Crystal  Symmetry  System  Theory  Remark  Result
CsLaMo2O8  P-3m1  -  WC  -  calculated Eg 4.10 eV
Sn2PbSi  P3m1  at 1.5 GPa  GGA-PBEsol  without LO-TO splitting  maximum zone-center phonon frequency (no LO-TO splitting) 415 1/cm